Computed values

1. Sb₂Te₃ (antimony telluride) [P4/nmm]: r2SCAN+D4 formation energy 0.05 eV/atom [experiment: Sb2Te3 (rhombohedral, R-3m): formation enthalpy = -56.5 kJ/mol (298 K)]
2. Ca₂Mn₂AsBr₅ [P3̄m1]: r2SCAN+U+rVV10 formation energy -1.64 eV/atom
3. NiSnF₆ [R3̄]: GGA-PBE formation energy -2.17 eV/atom
4. AgCd [P-62m]: r²SCAN formation energy -0.04 eV/atom [experiment: AgCd (Pm-3m): formation enthalpy = -10.9 kJ/mol (298 K)]
5. RbCuHfS₃ [Cmcm]: r²SCAN formation energy -1.49 eV/atom
6. Fe3CrO6 [C2]: r2SCAN+U formation energy -1.82 eV/atom
7. Ba₄InNbO₈ [Cmmm]: r²SCAN formation energy -2.90 eV/atom
8. Tl₂GdO₂Cl [P3̄m1]: r2SCAN+rVV10 formation energy -2.02 eV/atom
9. Li₃Co₂Fe₂O₈ [C2/m]: r2SCAN+U formation energy -1.59 eV/atom
10. MoNiAs₂ [P2₁/m]: r²SCAN formation energy -0.28 eV/atom
11. NaCaVO₄ [Cmcm]: r²SCAN formation energy -2.84 eV/atom
12. Cs2MoSe4 [I41/a]: r²SCAN formation energy -0.99 eV/atom